Compound	Case	Method	Remark	Result
Al(CH₃)₃* → Al(CH₃)₂* + CH₃* on Al-terminated θ-CuAl₂(001) with 5.5 preadsorbed Cl atoms per nm²	A = 1.46 nm²	rev-vdW-DF2	this method missed its lab check on clean surfaces' barriers; the surface itself rearranges; the layer rearranges into a higher form than its reference, and a lower one may exist	activation barrier relative to the adsorbed reactant 0.54 eV; apparent activation energy relative to the gas-phase reactant -0.33 eV
isolated neutral Sb–Os atom pair	for the lowest state found, signed by the polarity of the osmium end	scalar-relativistic r2SCAN	-	dipole at 0.4 Å internuclear separation 2.07 D; dipole at 0.45 Å internuclear separation 1.78 D; dipole at 0.5 Å internuclear separation 3.04 D; dipole at 0.6 Å internuclear separation -0.14 D; dipole at 0.7 Å internuclear separation -3.21 D; dipole at 0.8 Å internuclear separation -2.74 D
gas-phase dissociative ionization e⁻ + SbH2(OiPr) → SbH2⁺ + OiPr + 2 e⁻	-	CCSD(T)//ωB97X-D3(BJ)	not checked against measurements	thermochemical reaction threshold ΔE(0 K) 11.45 eV
germanium solute at the Σ9 (114)[11̄0] coincidence-site-lattice symmetric tilt boundary in bcc molybdenum	one segregated atom for every 0.84 nm² of boundary	DFT (r2SCAN)	only its sign was checked against measurements	change in ideal work of separation per segregant atom, Rice-Wang thermodynamic model, segregant at its most favourable site on either fracture surface (negative if embrittling) -1.20 eV; work of separation with solute minus that without, per area (solute at the most stable site of either fracture surface) -0.23 J/m²
Al on W's site in a stack of monoclinic HfO2(010) between W(110) electrodes with 5.6 more O per nm²	interface 1, first electrode layer from the oxide, 1 oxygen and 10 tungsten neighbours, N = 9.4×10¹³ cm⁻²	LAK	one site in one model; only its sign was checked against measurements	electron barrier shift (positive for an increase in effective work function) -0.01 eV
HfO₂(1̄11) (monoclinic, hydroxylated, terminal OH 2.3/nm², bridging OH 2.3/nm²)	band of the bend of OH bonded to two Hf (the higher in wavenumber of 2 such; 2 modes per cell) at the reacting site before the step O-H* + HfCl4 → O-HfCl3* + HCl, simulation cell of 1.3 nm²	rev-vdW-DF2	not checked against measurements	surface-normal component of the infrared intensity per cell 1.4 km/mol
NH2NH adsorbed on Ru(0001) precovered with 1.3 (Cp) per nm²	1.59 nm² cell	rev-vdW-DF2	-	Bader charge on the adsorbate (net) -0.31 e; change in work function due to adsorption -0.48 eV; ω_max of the adsorbate (harmonic) 3348 cm-1
a 3-atom W cluster on bare AlN(10-10)	unreacted with the surface	DFT (PBEsol)	the same calculation in r2SCAN+rVV10 missed its lab check	energy of the heaped or upright form less the flat-lying form 1.18 eV